formula	symmetry	case	method	remark	result
α-GaN	-	P-for-N substitution (PN), charge 0, atom: P with 4 Ga at 2.20 to 2.21 Å, part of the defect	PBEsol ΔSCF on r2SCAN geometries	such values missed their lab check, which had only other elements	P 2p binding energy minus that of phosphorus substituting for gallium in charge state +2 -5.73 eV
4H-SiC	-	F-for-C substitution paired with a P-for-Si substitution (FC–PSi), 4H polytype, charge +2, on the C site with 4 Si at 1.89 Å and the Si site with 4 C at 1.89 to 1.90 Å, atom: P with 3 C at 1.83 to 1.87 Å, part of the defect	r2SCAN ΔSCF	such values missed their lab check, which had only other elements	P 2p binding energy minus that of phosphorus substituting for silicon in charge state +1 -1.55 eV; initial-state P 2p binding-energy shift with respect to the P_Si defect with charge +1 -1.21 eV; P 2p XPS shift due to final-state effects (referenced to phosphorus substituting for silicon in the +1 charge state) -0.34 eV
diamond-cubic Ge	Fd-3m	C on Ge's site next to P on Ge's site, at the measured lattice, charge -1, atom: P with 3 Ge at 2.36 to 2.37 Å, part of the defect	r2SCAN ΔSCF	such values missed their lab check, which had only other elements; one k-point can split like atoms by about 0.3 eV	P 2p binding energy minus that of phosphorus substituting for germanium in charge state +1 -1.42 eV; initial-state P 2p binding-energy shift with respect to the P_Ge defect with charge +1 -1.52 eV; P 2p XPS shift due to final-state effects (referenced to phosphorus substituting for germanium in the +1 charge state) 0.10 eV
zinc-blende InP	-	Si-for-In substitution (SiIn), charge +1, atom: P with 1 Si at 2.30 Å and 3 In at 2.62 to 2.63 Å, 2.3 Å from the defect	HSE06 ΔSCF on r2SCAN geometries	such values missed their lab check, which had only other elements; one k-point can split like atoms by about 0.3 eV	ΔEB(P 2p) relative to the perfect crystal 0.68 eV